Compound; Case; Theory; Ionization potential [eV]
SnPtS4; 2D sheet; SCAN; 6.5